(11$\bar{2}$1) twin boundary in WC-type TaN / RPBE (remark: not checked against measurements) / W$_{sep}$: 3.86 J m-2
the gas-phase dissociative ionization e⁻ + CH2OH → HCHO + H⁺ + 2 e⁻, parent molecule: hydroxymethyl radical / ωB97M-V//ωB97X-D3(BJ) (remark: not checked against measurements) / thermochemical reaction threshold ΔE(0 K): 14.70 eV